Simulation summary

compound	symmetry	case	functional	remark	calculated electronic band gap [eV]	measured
BaIn2H2	P-3m1	-	PBEsol+D3(BJ)	-	0.00	-
RbPbIrH6	P3m1	at the lattice parameters of KPbIrH6	DD-r²SCANH	-	3.46	-
N2S3O	Cc	-	HISS+SOC	-	3.32	-
Ag2InScSe3S	P1	-	HSE12s	-	2.26	-
niobium monoxide	P4/nmm	-	HSE06	-	0.00	NbO (NaCl type, Pm-3m): band gap 0 eV (a metal, no gap)
CsNaPH	P3m1	P = 3 GPa	QSGW	-	3.28	-
CsYLuF7	Amm2	-	LDA	-	6.09	-
Mg3HgSe4	Pm-3m	-	HSE06	-	0.00	-
MgBeGe2P4	I-4	-	HSEsol	-	1.86	-
CsH2I	Pmmn	-	PBEsol0	-	6.07	-
Sr3Ti2SnO9	P-3m1	uniaxial [11-20] strain of -3.6%	r²SCAN+rVV10	-	2.93	-
Cu2CoIrS4	Pm	-	HSE06	doubtful	1.70	-
Li3Ga	Fm-3m	at the lattice parameters of Li3Au	PBEsol	-	0.00	-
BeZn3Se2Te2	Pmm2	P = 4.5 GPa	HSE06	-	2.56	-
BaSrPt2O6	Amm2	-	LDA	-	0.68	-
HfAuZnIn	F-43m	-	r²SCAN+rVV10	-	0.00	-
Ti2Cr3Mo	R-3m	-	HSE06	-	0.00	-
cubic gallium nitride	-	(110) plane strained biaxially by +2%	RS-DDH	-	2.67	unstrained GaN (cubic, F-43m): band gap 3.3 eV
In3Ga5Se5S3	P3m1	P = 2 GPa	HISS	-	1.88	-
In2GaAsPSb	Cm	strained +2.25% in shear between [100] and [010]	mBJ	-	0.52	-
PbHg2MgTe4	I-4	-	LDA	-	0.65	-
Sc2GaAlN4	P2/m	uniaxially strained by +2% along [100], zero transverse strain	HSE06	-	2.32	-
Y2PtCu	P4/mmm	-	r²SCAN+D3(BJ)-ATM	-	0.00	-
Nb2Rh4ZnHg	Cmmm	-	r²SCAN+SOC	-	0.00	-